Computed values

Mn₃(AsO₄)₂ (No. 212); r²SCAN+U; shear modulus G 47 GPa; modulus of elasticity 124 GPa
CoPt₅P (No. 123); r2SCAN; shear modulus G 83 GPa; modulus of elasticity 223 GPa
NiPd₁₁Zn₄ (No. 111); r2SCAN; shear modulus G 40 GPa; modulus of elasticity 111 GPa
Mg₇Co₂O₉ (No. 65); r²SCAN+U; shear modulus G 122 GPa; modulus of elasticity 296 GPa
Au₅Ir₃Te₆ (No. 63); r2SCAN; shear modulus G 17 GPa; modulus of elasticity 47 GPa
MnP-type MoAs; r2SCAN; shear modulus G 87 GPa; modulus of elasticity 224 GPa
Be₃WN₄ (No. 62); r2SCAN; shear modulus G 104 GPa; modulus of elasticity 263 GPa
LiPt₃ (No. 221); r2SCAN; shear modulus G 92 GPa; modulus of elasticity 241 GPa